The initial uptake of tricarbonyl(cycloheptatriene)molybdenum after the inhibitor (dimethylamino)trimethylsilane (100 Pa; a full layer wherever it stays) on bare Mo(110) versus amorphous Si3N4 with surface densities of 4.3 nm⁻² NH2 and 4.3 nm⁻² NH (partial pressure of the precursor: 10 Pa) was studied in transition-state theory on optB88-vdW//r²SCAN+rVV10 (no better than guessing on published processes) (remark: r2SCAN+rVV10 missed its lab check on sticking probabilities; first steps on ideal surfaces, not a film's selectivity; one patch of a glass that a learned potential made; the slab has a lower form; this approach missed its lab check on selectivity; uptake on Mo(110) is rough), where its lg of the substrate-to-substrate uptake rate ratio, Mo(110) divided by Si3N4, T = 150 °C equals 7.2, its lg of the substrate-to-substrate uptake rate ratio, Mo(110) divided by Si3N4, T = 250 °C equals 5.4 and its lg of the substrate-to-substrate uptake rate ratio, Mo(110) divided by Si3N4, T = 350 °C equals 4.1.